Sb1 Se6 Sn2 (C2/m, no. 12); r2SCAN+rVV10; layer spacing in the crystal 6.24 Å; shortest contact between layers 3.61 Å
Pt1 Ta1 Te5 (Cmcm, no. 63); r2SCAN+rVV10; layer spacing in the crystal 6.80 Å; shortest contact between layers 4.01 Å
Cl3 Li1 Zn1 (Cmc21, no. 36); r2SCAN+rVV10; layer spacing in the crystal 9.54 Å; shortest contact between layers 3.73 Å
C7H4O2SZn (C2/c, no. 15); r2SCAN+rVV10; layer spacing in the crystal 13.54 Å; shortest contact between layers 2.21 Å
As1 Ga1 S4 (P21/c, no. 14); r2SCAN+rVV10; layer spacing in the crystal 6.06 Å; shortest contact between layers 3.41 Å
C20H16Cl2N2O4Zn2 (P-1, no. 2); r2SCAN+rVV10; layer spacing in the crystal 3.19 Å; shortest contact between layers 2.38 Å
KI4 (P1); r2SCAN+rVV10; layer spacing in the crystal 8.14 Å; shortest contact between layers 4.22 Å
C9H6CoN8O2 (C2, no. 5); r2SCAN+rVV10; layer spacing in the crystal 7.67 Å; shortest contact between layers 2.02 Å
Ba1 Cu1 Ga1 (P-1, no. 2); r2SCAN+rVV10; layer spacing in the crystal 9.32 Å; shortest contact between layers 4.81 Å
BiZr4Te3 (Pmmn); r2SCAN+rVV10; layer spacing in the crystal 7.15 Å; shortest contact between layers 3.84 Å
Nd1 Se1 Te2 (Cmcm, no. 63); r2SCAN+rVV10; layer spacing in the crystal 12.70 Å; shortest contact between layers 4.31 Å
AgC5O3NH4S (C2); r2SCAN+rVV10; layer spacing in the crystal 3.37 Å; shortest contact between layers 2.38 Å
SrCa2Ni (Cmcm); r2SCAN+rVV10; layer spacing in the crystal 6.59 Å; shortest contact between layers 4.07 Å
La1 S1 Se2 (Cmcm, no. 63); r2SCAN+rVV10; layer spacing in the crystal 12.32 Å; shortest contact between layers 4.05 Å
Pt1 Rh1 Te4 (P2/m, no. 10); r2SCAN+rVV10; layer spacing in the crystal 5.30 Å; shortest contact between layers 3.45 Å
Ag1 Ba3 In1 (Cmcm, no. 63); r2SCAN+rVV10; layer spacing in the crystal 11.68 Å; shortest contact between layers 4.72 Å
AgNb2Se4S2 (C2/m); r2SCAN+rVV10; layer spacing in the crystal 6.06 Å; shortest contact between layers 3.57 Å
Nd1 Te3 (Cmcm, no. 63); r2SCAN+rVV10; layer spacing in the crystal 13.13 Å; shortest contact between layers 4.33 Å
Mo1 Se6 Ta2 (C2/m, no. 12); r2SCAN+rVV10; layer spacing in the crystal 6.47 Å; shortest contact between layers 3.62 Å
Au1 Ba8 Rh2 (C2/m, no. 12); r2SCAN+rVV10; layer spacing in the crystal 7.65 Å; shortest contact between layers 4.52 Å
As2 Sb1 (C2/m, no. 12); r2SCAN+rVV10; layer spacing in the crystal 5.50 Å; shortest contact between layers 3.61 Å
As1 P1 (C2/m, no. 12); r2SCAN+rVV10; layer spacing in the crystal 5.45 Å; shortest contact between layers 3.67 Å
I7 Nb3 Se1 (P3m1, no. 156); r2SCAN+rVV10; layer spacing in the crystal 6.81 Å; shortest contact between layers 3.82 Å
La2MgRu (Cmcm); r2SCAN+rVV10; layer spacing in the crystal 7.92 Å; shortest contact between layers 3.63 Å